First-principles data

## bismuthinite (bismuth(III) sulfide) (space group Pnma)
MACE-MPA-0+D3(BJ) (machine-learned potential) results
remark: without LO-TO splitting
ω$_{max}$(Γ): 302 cm⁻¹

## Mg$_4$As$_2$O (space group I4/mmm)
r2SCAN results
remark: without LO-TO splitting
ω$_{max}$(Γ): 517 cm⁻¹

## CsCl-type LaZn (space group Pm$\bar{3}$m)
r2SCAN results
remark: without LO-TO splitting
ω$_{max}$(Γ): 116 cm⁻¹

## FeAu$_2$Cu (space group P4/mmm)
r2SCAN results
remark: without LO-TO splitting
ω$_{max}$(Γ): 213 cm⁻¹

## Zr$_2$Ag$_2$GaAl (space group P$\bar{6}$m2)
PBEsol results
remark: without LO-TO splitting
ω$_{max}$(Γ): 307 cm⁻¹

## BeZn$_2$O$_3$ (space group Imm2)
PBEsol results
remark: without LO-TO splitting
ω$_{max}$(Γ): 738 cm⁻¹

## CsCl-type ScCo
HISS results
remark: without LO-TO splitting
ω$_{max}$(Γ): 236 cm⁻¹

## NaCuHgSnSe$_4$ (space group I$\bar{4}$)
PBEsol results
remark: without LO-TO splitting
ω$_{max}$(Γ): 227 cm⁻¹

## Cu3Pt (space group R-3m)
PBEsol results
remark: without LO-TO splitting
ω$_{max}$(Γ): 259 cm⁻¹

## V2Au (space group C2/m), -0.8% uniaxial strain along [001]
PBEsol results
remark: without LO-TO splitting
ω$_{max}$(Γ): 311 cm⁻¹

## PH$_2$F$_3$ (space group Cmcm)
optPBE-vdW results
remark: without LO-TO splitting
ω$_{max}$(Γ): 2575 cm⁻¹

## CuBC$_4$N$_4$ (copper(I) tetracyanoborate) (space group P$\bar{4}$3m), +1.2% biaxial strain parallel to (111)
PBEsol results
remark: without LO-TO splitting
ω$_{max}$(Γ): 2262 cm⁻¹

## perovskite Ti$_3$AlC, -1.2% biaxial strain parallel to (001)
PBEsol results
remark: without LO-TO splitting
ω$_{max}$(Γ): 746 cm⁻¹

## Cs$_2$PbCl$_2$Br$_2$ (space group I4/mmm)
r2SCAN results
remark: without LO-TO splitting
ω$_{max}$(Γ): 136 cm⁻¹

## PbZn$_4$Te$_2$Se$_3$ (space group Cm), fixed PbCd$_4$Te$_2$Se$_3$ cell
r2SCAN results
remark: without LO-TO splitting
ω$_{max}$(Γ): 184 cm⁻¹

## ordered Ge$_{0.5}$Si$_{4.5}$C (space group Pmm2), uniaxial [100] strain of +2.4%, laterally clamped
PBEsol results
remark: without LO-TO splitting
ω$_{max}$(Γ): 593 cm⁻¹

## In$_2$GaAl$_2$N$_5$ (space group I$\bar{4}$m2)
r2SCAN results
remark: without LO-TO splitting
ω$_{max}$(Γ): 737 cm⁻¹

## Sc5AlN6 (space group Cmmm)
PET-OMat-S (machine-learned potential) results
remark: without LO-TO splitting
ω$_{max}$(Γ): 627 cm⁻¹

## Ti$_2$CAs (space group P6$_3$/mmc)
SevenNet-l3i5 (machine-learned potential) results
remark: doubtful: it relaxed to a cell whose proportions differ from the given one's by over 8%; without LO-TO splitting
ω$_{max}$(Γ): 566 cm⁻¹

## antiperovskite Ca3SnO (space group Pm-3m), +2.25% biaxial strain in the (110) plane, other dimensions held
PET-OMat-S+D3(BJ) (machine-learned potential) results
remark: without LO-TO splitting
ω$_{max}$(Γ): 284 cm⁻¹

## KIn$_4$ (space group I4/mmm)
PET-MAD-S 1.6 (machine-learned potential) results
remark: without LO-TO splitting
ω$_{max}$(Γ): 162 cm⁻¹

## ordered Hg$_{0.25}$Zn$_{0.75}$S (space group P$\bar{4}$3m)
PBEsol results
remark: without LO-TO splitting
ω$_{max}$(Γ): 315 cm⁻¹

## VIrGe (space group F$\bar{4}$3m)
PBEsol results
remark: without LO-TO splitting
ω$_{max}$(Γ): 235 cm⁻¹

## Zn$_3$S$_2$Se (space group R3m)
PBEsol results
remark: without LO-TO splitting
ω$_{max}$(Γ): 333 cm⁻¹